Relaxed structures from a DFT study of a free-standing (101) film of 8 cation layers cut from polar orthorhombic (Pca21) Hf0.5Zr0.5O2; polar axis c, Hf and Zr in alternate planes, with 1 × (F⁻ added on the positive face and O replaced by F on the negative face) per 37 Å² cell

They can include metastable forms, forms that only their symmetry keeps from distorting, and reference structures, such as a clean host or a free molecule. Many lattices were held, and may come from another functional. Learned potentials proposed many of the starting structures, and made any amorphous part.

A film (2 F, 8 Hf, 31 O and 8 Zr atoms), relaxed in r2SCAN+rVV10:
49
Lattice="5.0387 0 0 0 7.3042 0 0 0 30.1" pbc="T T F"
F 0.54 0.354 6.984
O 2.628 5.739 8.404
O 2.298 2.112 8.521
Zr 1.395 4.045 8.581
Hf 1.471 0.165 8.669
O 4.578 3.491 8.761
O 0.354 5.912 9.388
O 0.392 1.16 10.226
Zr 3.702 2.229 10.162
O 2.797 0.173 10.34
O 2.223 3.926 10.361
Hf 3.698 5.557 10.372
O 4.599 3.931 11.336
Zr 1.348 0.287 11.987
O 2.715 2.05 12.076
O 4.642 6.563 12.1
O 2.291 5.603 12.165
Hf 1.323 3.697 12.317
O 0.354 1.954 12.982
Zr 3.69 5.707 13.789
O 2.304 0.165 13.894
Hf 3.675 1.788 14.045
O 2.718 3.684 14.022
O 0.387 4.652 13.967
O 4.678 0.072 14.801
O 4.672 2.69 15.724
Zr 1.346 3.803 15.675
O 2.731 5.609 15.719
O 2.312 1.781 15.829
Hf 1.342 7.215 15.879
O 0.363 5.486 16.615
Zr 3.695 1.927 17.447
O 2.353 3.723 17.503
O 0.392 0.787 17.599
Hf 3.701 5.322 17.66
O 2.78 7.227 17.694
O 4.7 3.552 18.346
Zr 1.411 0.071 19.316
O 2.643 1.937 19.351
O 2.245 5.334 19.423
O 4.757 6.079 19.449
Hf 1.223 3.453 19.624
O 0.33 1.543 20.273
Zr 3.543 5.406 20.964
O 2.808 0.032 21.143
O 4.911 3.908 21.122
Hf 3.703 2.032 21.278
O 2.455 3.66 21.36
F 4.078 1.652 23.116
